Simulation summary

Q: What does HSE06 on r²SCAN geometries give for a Ga atom (bonded to 4 O; 2.52 Å from the defect) at interstitial H (charge -1; as a hydroxyl; nearest metals Ga at 2.4 Å, Ga at 2.5 Å, Ga at 2.5 Å, Ga at 2.7 Å and Ga at 2.9 Å) in amorphous Ga-Zn oxide (Ga:Zn = 5:1) (remark: such values missed their lab check; a learned potential made the glass; metals trap two of the electrons; includes a lasting rearrangement of the glass)?
A: The ⁷¹Ga quadrupolar coupling constant C_Q is 22.9 MHz.

Task: estimate the LAK on r²SCAN geometries result for a Ga atom (bonded to 4 O; 3.54 Å from the defect) at an O vacancy holding one H (charge -1; as H on metal; the missing O was bonded to 2 Ga and 1 Zn; nearest metals Ga at 1.9 Å, Zn at 2.1 Å, Ga at 2.6 Å, Zn at 3.0 Å and Zn at 3.1 Å) in amorphous GaZnO_x (Ga/Zn = 1/1) (remark: such values missed their lab check; a learned potential made the glass; metals trap two of the electrons; the sign means little, as η is near 1).
Answer: ⁷¹Ga quadrupolar coupling constant C_Q -12.5 MHz